Cu_2 on α-cristobalite SiO2(101) with 4.9 F/nm², lowest-energy isomer identified, without surface reaction
functional: rev-vdW-DF2
remark: the same calculation in r2SCAN+rVV10 missed its lab check
binding energy per atom relative to isolated adatoms (positive = bound): 1.15 eV
energy cost of splitting off one atom as an isolated adatom: 2.31 eV
ΔE per atom relative to bulk metal: 2.30 eV
average binding energy per atom of the supported cluster, free-atom reference (positive = bound): 1.30 eV

6-atom copper nucleus on the clean monoclinic HfO2(-111) surface, lowest-energy isomer identified, without surface reaction
functional: GGA-PBEsol
remark: the same calculation in r2SCAN+rVV10 missed its lab check
binding energy per atom relative to isolated adatoms (positive = bound): 1.40 eV
energy cost of splitting off one atom as an isolated adatom: 2.01 eV
ΔE per atom relative to bulk metal: 1.21 eV
average binding energy per atom of the supported cluster, free-atom reference (positive = bound): 2.86 eV
dissociation energy into adsorbed 4-atom and 2-atom clusters: 1.74 eV
dissociation energy into adsorbed 3-atom and 3-atom clusters: 2.58 eV

supported Ag_3 cluster on bare α-Al2O3(0001), lowest-energy isomer identified, without surface reaction
functional: rev-vdW-DF2
remark: the same calculation in r2SCAN+rVV10 missed its lab check; the flat form isn't level
binding energy per atom relative to isolated adatoms (positive = bound): 0.92 eV
energy cost of splitting off one atom as an isolated adatom: 0.82 eV
ΔE per atom relative to bulk metal: 1.19 eV
average binding energy per atom of the supported cluster, free-atom reference (positive = bound): 1.57 eV

In_6 on one layer of hexagonal BN (h-BN), lowest-energy isomer identified, without surface reaction
functional: r²SCAN+rVV10
remark: this method missed its lab check
binding energy per atom relative to isolated adatoms (positive = bound): 1.40 eV
energy cost of splitting off one atom as an isolated adatom: 2.23 eV
average binding energy per atom of the supported cluster, free-atom reference (positive = bound): 1.72 eV
dissociation energy into adsorbed 4-atom and 2-atom clusters: 2.47 eV
dissociation energy into adsorbed 3-atom and 3-atom clusters: 3.04 eV